Computed values

w-GaN:B with B at 8.33% of cation sites, stress-free, Ga₄₄B₄N₄₈ SQS supercell, one configuration by r2SCAN+rVV10 => mass per unit volume 6.077 g cm⁻³, effective frequency of polar phonons polarized perpendicular to c 570 cm^-1, effective polar phonon frequency along c 538 cm^-1
Al2Lu [Fd-3m], randomly placed Al vacancies, 5.9 per 100 lattice sites, or 9% of the Al sites by PBEsol => mass per unit volume 6.62 g cm⁻³, volumetric strain with respect to the ideal crystal with an equal number of sites (error bar of at least 0.5 percentage points) -1.2 %
solid Ru(C10H18N2P)2(nbd) (C10H18N2P has SMILES CC(C)(C)c1n[n-]c(C(C)(C)C)p1), molecular crystal in P1̄ with Z = 2 in the primitive cell, ordered approximant of a disordered structure by rev-vdW-DF2 => volumetric mass density 1.355 g cm⁻³
polar orthorhombic (Pca21) ZrO2 with Cr on 12.5% of the cation sites and compensating vacancies on 3.12% of the O sites, stress-free, one quasi-random Zr28Cr4O62 cell by r2SCAN+rVV10 => mass per unit volume 5.825 g cm⁻³, ω_eff of the polar phonons 303 cm^-1
Pca2₁ ZrO₂ with 6.25% Ce on the cation sites, (001) film, +3% biaxial strain, one Zr₃₀Ce₂O₆₄ SQS by r2SCAN+rVV10 => mass per unit volume 5.846 g cm⁻³, ω_eff of the polar phonons 267 cm^-1
wurtzite Al0.67Sc0.33N with Ga on 8.33% of the cation sites, (0001) film at -1% biaxial strain, one quasi-random Al28Sc16Ga4N48 cell by r2SCAN+rVV10 => mass per unit volume 3.648 g cm⁻³, effective frequency of polar phonons polarized perpendicular to c 613 cm^-1, effective polar phonon frequency along c 509 cm^-1
solid Ti(C15H28N3)(NMe2)3 (C15H28N3 has SMILES CN(C)C(=NC1CCCCC1)[N-]C1CCCCC1), molecular crystal in the P21/c structure, primitive cell of 4 formula units by rev-vdW-DF2 => volumetric mass density 1.172 g cm⁻³, length of the crystallographic unique axis 11.077 Å, Γ-point frequency of the lowest optical branch 27 cm^-1
HfO₂ (polar orthorhombic Pca2₁) doped with Y on 6.25% of the cation sublattice and charge-balanced by vacancies on 1.56% of O sites, (111) film, -3% biaxial strain, one Hf₃₀Y₂O₆₃ SQS by r2SCAN+rVV10 => mass per unit volume 10.478 g cm⁻³, ω_eff of the polar phonons 318 cm^-1
solid Ir(C5Me5)(cod), hypothetical molecular crystal, P21/c, primitive cell containing 4 f.u., structure prototype: the Co analog by rev-vdW-DF2 => volumetric mass density 1.870 g cm⁻³, length of the crystallographic unique axis 9.414 Å
monoclinic (P21/c) HfO₂ with La on 6.25% and Gd on 6.25% of cation sites and compensating vacancies on 3.12% of O sites, stress-free, Hf₂₈La₂Gd₂O₆₂ SQS supercell, one configuration by r2SCAN+rVV10 => mass per unit volume 9.710 g cm⁻³, ω_eff of the polar phonons 320 cm^-1
polar orthorhombic (Pca21) ZrO2 with N on 3.12% of the anion sites and compensating vacancies on 1.56% of the O sites, (111) film at 0% biaxial strain, Zr32O61N2 cell by r2SCAN+rVV10 => mass per unit volume 5.980 g cm⁻³, ω_eff of the polar phonons 307 cm^-1
AlN (wurtzite), Hf content 6.25% of cation sites, compensating cation vacancies 2.08% of cation sites, (0001) film, -1% biaxial strain, one Al₄₄Hf₃N₄₈ SQS by r2SCAN+rVV10 => mass per unit volume 3.943 g cm⁻³, effective frequency of polar phonons polarized perpendicular to c 662 cm^-1, effective polar phonon frequency along c 595 cm^-1
HfO₂ (polar orthorhombic Pca2₁) doped with Ba on 3.12% of the cation sublattice and charge-balanced by vacancies on 1.56% of O sites, (001) film, -3% biaxial strain, one Hf₃₁BaO₆₃ SQS by r2SCAN+rVV10 => mass per unit volume 10.798 g cm⁻³, ω_eff of the polar phonons 330 cm^-1
TaC [Fm3̄m], vacancies created by randomly removing C atoms, 24% of C sites, equivalent to 12.0 per 100 total lattice sites by PBEsol => mass per unit volume 14.8 g cm⁻³, volumetric strain with respect to the ideal crystal with an equal number of sites (error bar of at least 0.5 percentage points) -2.5 %
wurtzite AlN co-doped with Ti on 4.17% of cation sites and C on 4.17% of anion sites, stress-free, Al₄₆Ti₂C₂N₄₆ SQS supercell, one configuration by r2SCAN+rVV10 => mass per unit volume 3.305 g cm⁻³, effective frequency of polar phonons polarized perpendicular to c 673 cm^-1, effective polar phonon frequency along c 610 cm^-1
wurtzite GaN with Ca on 25% of the cation sites and Ge on 25% of the cation sites, stress-free, one quasi-random Ga24Ca12Ge12N48 cell by r2SCAN+rVV10 => mass per unit volume 5.072 g cm⁻³, effective frequency of polar phonons polarized perpendicular to c 459 cm^-1, effective polar phonon frequency along c 456 cm^-1
O-deficient, Ba-doped monoclinic ZrO₂ (P21/c), 6.25% of cation sites holding Ba and 3.12% of O sites empty for charge neutrality, in-plane lattice fixed to the polar phase's (001) plane at -2% biaxial strain, most stable orientation of this phase, one Zr₃₀Ba₂O₆₂ special quasirandom structure by r2SCAN+rVV10 => mass per unit volume 6.039 g cm⁻³, ω_eff of the polar phonons 350 cm^-1
oxygen-doped wurtzite AlN (6.25% of the anion sites) with 2.08% compensating cation vacancies, film orientation: (0001), biaxial strain: +3%, cell: Al₄₇N₄₅O₃ by r2SCAN+rVV10 => mass per unit volume 3.127 g cm⁻³, effective frequency of polar phonons polarized perpendicular to c 631 cm^-1, effective polar phonon frequency along c 549 cm^-1
solid Zn2(S2CNEt2)4, molecular crystal in the P21/c structure, primitive cell of 2 formula units by rev-vdW-DF2 => volumetric mass density 1.554 g cm⁻³, length of the crystallographic unique axis 10.660 Å, Γ-point frequency of the lowest optical branch 25 cm^-1
ZrAl [Cmcm], disorder due to antisite defects, LRO parameter 0.75, ordered = 1, random = 0 by PBEsol (remark: a cell changed shape, which a film might not allow) => mass per unit volume 5.11 g cm⁻³, volumetric strain with respect to the ideal crystal with an equal number of sites (error bar of at least 0.5 percentage points) 0.1 %
polar orthorhombic (Pca21) HfO2 with La on 12.5% of the cation sites and Ta on 12.5% of the cation sites, stress-free, one quasi-random Hf24La4Ta4O64 cell by r2SCAN+rVV10 (remark: the polar phase is strongly distorted) => mass per unit volume 9.775 g cm⁻³, ω_eff of the polar phonons 241 cm^-1
Ni₂Si [Pnma], randomly distributed substitutional Ni on Si sites, 36% of Si sites, equivalent to 12.0 per 100 total lattice sites by PBEsol (remark: a cell changed shape, which a film might not allow) => mass per unit volume 8.31 g cm⁻³, volumetric strain with respect to the ideal crystal with an equal number of sites (error bar of at least 0.5 percentage points) -1.5 %
Ru [P6₃/mmc], randomly distributed H interstitials, c = 3.1/100 per lattice site by PBEsol => mass per unit volume 12.6 g cm⁻³, volumetric strain with respect to the ideal crystal with an equal number of sites (error bar of at least 0.5 percentage points) 0.5 %
O-deficient, Sr-doped monoclinic Hf₀.₂₅Zr₀.₇₅O₂ (P21/c), 3.12% of cation sites holding Sr and 1.56% of O sites empty for charge neutrality, stress-free, Zr₂₄Hf₇SrO₆₃ SQS supercell, one configuration by r2SCAN+rVV10 => mass per unit volume 6.705 g cm⁻³, ω_eff of the polar phonons 342 cm^-1
wurtzite AlN with Ca on 16.7% of the cation sites and Ti on 16.7% of the cation sites, (0001) film at -3% biaxial strain, one quasi-random Al32Ca8Ti8N48 cell by r2SCAN+rVV10 => mass per unit volume 3.439 g cm⁻³, effective frequency of polar phonons polarized perpendicular to c 605 cm^-1, effective polar phonon frequency along c 531 cm^-1
ZrO₂ (polar orthorhombic Pca2₁) doped with Gd on 6.25% of the cation sublattice and charge-balanced by vacancies on 1.56% of O sites, (001) film, 0% biaxial strain, one Zr₃₀Gd₂O₆₃ SQS by r2SCAN+rVV10 => mass per unit volume 6.123 g cm⁻³, ω_eff of the polar phonons 289 cm^-1
solid Zn(C8H14NO)2 (C8H14NO has SMILES CCCN=C(C)C=C(C)[O-]), molecular crystal, space group C2, 2 formula units per primitive cell by rev-vdW-DF2 => volumetric mass density 1.346 g cm⁻³, length of the crystallographic unique axis 5.681 Å
t-phase HfO₂ (space group P42/nmc) with 6.25 cation% Y and 6.25 cation% Ta, stress-free, Hf₂₈Y₂Ta₂O₆₄ SQS supercell, one configuration by r2SCAN+rVV10 (remark: the tetragonal cell is distorted, and is tetragonal only on average) => mass per unit volume 10.211 g cm⁻³, ω_eff of the polar phonons 207 cm^-1
Hf₀.₅Zr₀.₅O₂ (polar orthorhombic Pca2₁) doped with Y on 12.5% of the cation sublattice and charge-balanced by vacancies on 3.12% of O sites, (111) film, -2% biaxial strain, one Hf₁₄Zr₁₄Y₄O₆₂ SQS by r2SCAN+rVV10 => mass per unit volume 7.915 g cm⁻³, ω_eff of the polar phonons 301 cm^-1
WSi₂ [I4/mmm], randomly distributed substitutional Si on W sites, 17% of W sites, equivalent to 5.8 per 100 total lattice sites by PBEsol => mass per unit volume 8.68 g cm⁻³, volumetric strain with respect to the ideal crystal with an equal number of sites (error bar of at least 0.5 percentage points) 1.7 %
monoclinic (P21/c) ZrO2 with La on 6.25% of the cation sites, Y on 6.25% of the cation sites and compensating vacancies on 3.12% of the O sites, stress-free, one quasi-random Zr28La2Y2O62 cell by r2SCAN+rVV10 => mass per unit volume 5.795 g cm⁻³, ω_eff of the polar phonons 325 cm^-1
vacancy-compensated monoclinic P21/c ZrO₂ (12.5 cation% La, 3.12% of O sites vacant) with the dopants in successively filled adjacent cation layers perpendicular to [010] of the polar phase, Zr₂₈La₄O₆₂ periodic cell, no epitaxial constraint, relaxed lattice by r2SCAN+rVV10 => mass per unit volume 5.873 g cm⁻³, ω_eff of the polar phonons 315 cm^-1